## La1 Li1 S1 Te1 [R-3m]
BEEF-vdW results
volume: 28 Å^3/atom

## ordered Ta0.25Nb0.75C [Pm-3m]
MACE-MPA-0 (machine-learned potential) results
volume: 11 Å^3/atom

## Br2 Cl1 K3 [P-3m1]
optB88-vdW results
volume: 34 Å^3/atom

## Sc2In3N5 [Imm2]
r2SCAN meta-GGA results
volume: 15 Å^3/atom